Simulation summary

hybrid DFT (HSE06) run on Mg₃Si₂, (100) slab, approx. thickness 8 Å, Zn instead of the outermost Mg finished: calculated band gap = 0.00 eV
hybrid DFT (HSE06) run on (100) CaAu₂Al surface (Pnma, orthorhombic), film 3.7 angstroms in thickness finished: calculated band gap = 0.00 eV
r2SCAN+SOC run on (101̄1) Au₂AgZn₄ surface (R3̄m, rhombohedral), film 3.7 angstroms in thickness finished: calculated band gap = 0.00 eV
optB88-vdW run on (001) Nb₂VC₂ surface (C2/m, monoclinic), film 16.5 angstroms in thickness finished: calculated band gap = 0.00 eV
hybrid DFT (HSE06) run on SrO₂ (Pnma, orthorhombic) finished: calculated band gap = 4.36 eV
hybrid DFT (HSE06) run on (110) HfTi₂Sb surface (Cmcm, orthorhombic), film 7.6 angstroms in thickness finished: calculated band gap = 0.00 eV
DFT (r2SCAN) run on (101) Mg₅Pd₄In₄ surface (I4/m, tetragonal), film 9.9 angstroms in thickness finished: calculated band gap = 0.00 eV
hybrid DFT (HSE06) run on VZn₅Pt₃ (Imm2, orthorhombic) finished: calculated band gap = 0.00 eV
DFT (r2SCAN) run on Ag₃AuSn₂Ti₂Te₈ (C2, monoclinic) finished: calculated band gap = 0.22 eV
DFT-PBEsol run on PbCaZnS₃ (Cmcm, orthorhombic) finished: calculated band gap = 1.93 eV
HSE12s run on double perovskite La₂ZnIrO₆ finished: calculated band gap = 1.82 eV
SCAN+rVV10 run on ScNbGe (P4/nmm, tetragonal) finished: calculated band gap = 0.00 eV